According to r²SCAN, the (001) surface of TaO(PO4) in P4/n has a specific surface energy of 0.62 J m⁻².